DFT results

Sn5SSe2Te2 in #107 was studied in r²SCAN (remark: doubtful: the gap is so narrow that the bands may be inverted), where its CBM effective mass equals 0.17 m_e. Within MS1, TiSi2C3 in #156 (remark: doubtful) is found to have a CBM effective mass of 0.83 m_e. LuNbS4 in #88 was studied in r²SCAN, where its CBM effective mass equals 0.86 m_e. Al3AsSb2 in P63mc was studied in GGA-PBEsol, where its CBM effective mass equals 0.10 m_e. LuTlSSe in #187 was studied in optB88-vdW (remark: doubtful: the cell isn't fully relaxed), where its CBM effective mass equals 0.40 m_e. Within DFT-LDA, ScNbO4 in Pnc2 (remark: doubtful) is found to have a CBM effective mass of 2.32 m_e. CdGeTeO6 in #149 was studied in GGA-PBEsol, where its CBM effective mass equals 0.25 m_e. GeSe2O8 in C2/m was studied in DFT-LDA, where its CBM effective mass equals 0.54 m_e.